Simulation summary

bare ZrN(100), ordered monolayer of the carboxylic acid C5H10O2 (R-COOH → RCOO* + ½ H2, R = butyl), 4.77 molecules per nm², 1 per cell; rev-vdW-DF2 (remark: this kind of calculation missed its lab check; such tilts were far too large); tail tilt angle θ from the surface normal 35 deg
clean GaN(10-10) surface, ordered monolayer of the carboxylic acid C19H38O2 (R-COOH → RCOO* + H*, R = octadecyl, H* on a surface anion), molecules packed at 3.04 per nm², 1 to a cell; rev-vdW-DF2 (remark: this kind of calculation missed its lab check; such tilts were far too large); tail tilt angle θ from the surface normal 57 deg
clean TiN(100) surface, ordered monolayer of the thiol C11H22S (R-SH → RS* + ½ H2, R = undec-10-enyl), molecules packed at 3.74 per nm², 1 to a cell; rev-vdW-DF2 (remark: this kind of calculation missed its lab check; such tilts were far too large); tail tilt angle θ from the surface normal 53 deg